First-principles data

| Compound | Space group | Case | Method | Remark | Result |
|---|---|---|---|---|---|
| PbNb2O6 | C2/m | - | AM05 | - | bulk modulus 93 GPa |
| Ag2CdSiSeTe3 | Cm, no. 8 | - | r2SCAN | - | V/N 30.0 Å^3/atom |
| Ge5Pb3C6 | Cm, no. 8 | - | r2SCAN | without LO-TO splitting | top zone-centre optical mode 1731 cm-1 |
| InGaSe2Te | Cm, no. 8 | -2.25% equibiaxial strain in (001) | rVV10 | - | V/N 28.3 Å^3/atom |
| GaB4As4Sb | I-4 | - | PBEsol | - | elastic stiffness coefficient c33 212.0 GPa; elastic stiffness coefficient c44 112.1 GPa; highest Γ-point phonon frequency of the simulation cell 643.6 cm-1; Poisson's ratio from the Hill-averaged bulk and shear moduli 0.180; empirically estimated Vickers hardness 14.08 GPa; speed of sound (longitudinal, polycrystalline) 6.543 km/s |
| ordered Si0.25Ge0.75 | R3m, no. 160 | +3% equibiaxial strain in (0001) | MACE-MPA-0 (machine-learned potential) | without LO-TO splitting | top zone-centre optical mode 328 cm-1 |
| In3NP2 | Imm2, no. 44 | - | HSE06 | - | calculated band-gap energy 0.27 eV |
| BaMgAu2 | R-3m | - | r2SCAN | - | calculated band-gap energy 0.00 eV |
| SrCuAs | P63/mmc, no. 194 | - | r2SCAN | - | bulk modulus 64 GPa |
| CaNi4S6O2 | R-3m, no. 166 | - | HSE06 | - | calculated band-gap energy 0.00 eV |
| SiP | C2/m, no. 12 | uniaxial strain ∥ [010]: +3% | PET-MAD-S 1.6+D3(BJ) (machine-learned potential) | - | lowest Γ-point phonon frequency excluding acoustic modes (imaginary reported as negative) 93.53 cm-1 |
| ZrZnInAl | Pmmm, no. 47 | - | PBEsol | - | DOS within ~0.2 eV of EF 0.260 states/eV per atom; average Fermi velocity 8.019 10⁵ m/s; G_VRH 68.34 GPa; Hill Young's modulus EH 168.3 GPa; direction-averaged ωp 5.333 eV; ρ × λ (directional average) 15.95 10⁻¹⁶ Ω m² |
| HfSiC2 | P63mc | at 10 GPa | r2SCAN | - | V/N 12.4 Å^3/atom |
| L1₂-ordered Pt3Ag | - | - | rVV10 | - | lowest Γ-point phonon frequency excluding acoustic modes (imaginary reported as negative) 113.5 cm-1 |
| FrK3F4 | Cmmm | - | r²SCAN+SOC | doubtful | direction-averaged hole mass mh (harmonic mean) 2.737 mₑ |
| K2SCl4I2 | I4/m, no. 87 | - | PBEsol | - | calculated band-gap energy 1.33 eV |
| Ti2TaNi | P4/mmm, no. 123 | same cell size and shape as Ti2MoNi | r2SCAN | - | mean nearest-neighbor separation 2.638 Å; average of the 14 shortest interatomic distances from the Ta site 2.876 Å |
| SrYRu2Ge2 | P4mm | - | PBEsol | - | elastic stiffness coefficient c33 56.80 GPa; elastic stiffness coefficient c44 29.51 GPa; direction-averaged ωp 2.491 eV; ωp (basal plane) 2.408 eV; ωp ∥ c 2.650 eV; ρ × λ (directional average) 20.49 10⁻¹⁶ Ω m² |
| Ta4NbW | C2/m, no. 12 | +0.8% equibiaxial strain in (010) | HSE06 | - | calculated band-gap energy 0.00 eV |
| K2InScS4 | P-3m1, no. 164 | - | PBEsol | - | Debye temperature from elastic wave velocities 345.4 K |
| Ca3MgC4N8 | R-3m, no. 166 | - | PET-OMAD-S (machine-learned potential) | - | V/N 13.3 Å^3/atom |
| MgPt2In | Cmcm, no. 63 | - | r2SCAN | - | heat of formation -0.74 eV per atom |
| CsRb3Ca4As2Sb2 | I4mm, no. 107 | - | r²SCAN+SOC | - | enthalpy of mixing ΔH_mix from the P4mm end members Cs2Ca2AsSb and Rb2Ca2AsSb 1.932 meV atom⁻¹ |
| Ag3Sb11 | Cm, no. 8 | - | LDA | - | electron effective mass 0.28 mₑ |